Formula; Symmetry; System; Theory; Remark; Result
Hf3Zr2C3N2; Cm; substitutional H impurity at the C site (H_C) (site 1 of 3), 1 in 9; SCAN+rVV10; doubtful: it includes the strain energy of another functional's geometry; ΔE_sub 1.69 eV
WPt5; Cmmm; (100) surface, 7.8 Å film; r2SCAN+SOC; -; N(E) within ~0.2 eV of EF 0.807 states/eV per atom
HfSnZnN; Cmcm; -; r2SCAN; -; "density ρ 8.349 g/cc; mean NN distance 2.214 Å; lattice constant a 3.246 Å; lattice parameter b 21.61 Å; c 4.270 Å; average bond length from Sn to its 4 closest atoms 2.790 Å"
Ga4N3P; Pm; substitutional C impurity at the N site (C_N) (site 3 of 3), 1 in 12; vdW-DF2; doubtful; "net spin magnetic moment per cell 0.259 μ_B; maximum local spin moment 0.031 μ_B"
Sc3GaCN; P-3m1; W substituting for Sc (next to 3 C), 1 in 18; mBEEF; -; N(E) within ~0.4 eV of EF 0.350 states/eV per atom
Ca2SnSe4; Pbam; (0 1 0) surface plane, 11.7 Å film; PBEsol; -; surface energy 0.62 J m⁻²
Zr3PtPd2Al3; P-62m; (10-10) surface plane, 11.9 Å film; HSE06; -; work function 3.60 eV
RbAlPH; P6_3mc; substitutional Si impurity at the P site (Si_P), 1 in 18; BEEF-vdW; doubtful: it includes the strain energy of another functional's geometry; ΔE_sub 2.41 eV